DFT results

formula & space group & method & mean distance from the Au site to its first shell of neighbours [Å] \\
\hline
Ag3Au3Sn2 & Pm & GGA-PBEsol & 2.960 \\
Au$_{3}$Cu$_{5}$O$_{4}$ & C2 & GGA-PBEsol & 2.182 \\